First-principles data

rigid-ion Morse (force field) gives ordered Ba0.5Sr0.5TiO3 [Amm2, no. 38] ([001] axis strained uniaxially by -4.5%) (remark: doubtful) a strain energy of 21.67 meV per atom and a uniaxial stress σ (positive in tension) of -12.77 GPa.
PBE+D3(BJ) predicts that WMoSe4 [Pmmn] (+1% biaxial strain in the (010) plane) (remark: doubtful: the k-points may have missed a band edge, or a crossing of bands) has a conduction-band effective mass of 0.81 m_0.
PBE predicts that Ni4PdFe3Mn2 [P4mm, no. 99] ([110] axis strained uniaxially by +0.5%) has a volume of 12 Å³ per atom.
MACE-MPA-0 (machine-learned potential) predicts that CuCrTiSe4 [Ima2] (remark: doubtful) has a Hill shear modulus of 24.43 GPa, an isotropic Young's modulus in the Voigt–Reuss–Hill (VRH) scheme of 65.37 GPa, a VRH Poisson's ratio of 0.338, a polycrystalline longitudinal sound velocity of 4.268 km s⁻¹, a polycrystalline transverse sound velocity of 2.111 km s⁻¹ and a Θ_D (elastic) of 256.8 K.
PET-MAD-S 1.6 (machine-learned potential) gives Cu3BrI2 [Cc, no. 9] an E_form of -0.3 eV/atom.
PET-OMAD-S (machine-learned potential) gives wurtzite GaSb [P63mc] a lowest q = 0 optical phonon frequency ν_opt (minus sign if imaginary) of 40.07 1/cm.
EAM (force field) gives AlCuNiTi [P4mm, no. 99] (remark: doubtful: it relaxed to a cell whose proportions differ from the given one's by over 8%) a C44 of 60.10 GPa and a VRH Poisson's ratio of 0.328.
PET-OMAD-S (machine-learned potential) gives ZrMo3S8 [P-6m2, no. 187] (remark: doubtful: it includes the strain energy of another functional's geometry) an E_form of -1.0 eV/atom.